At the r2SCAN+U level, Li2ZnMo2O8 (space group P1) shows a magnetic moment of 0.00 μ_B/atom.
At the HSE level, Be₁₉SiS₁₉ (space group P3) shows a calculated band gap of 1.17 eV.
According to r2SCAN+rVV10, the (1 2 1) Sn₂CdMgAs₄ surface (space group I4̄) has a surface formation energy of 0.76 J m-2.
At the r²SCAN level, Ag₃Mg₂O₆As (space group Cm) shows a magnetic moment of 0.00 μ_B/atom.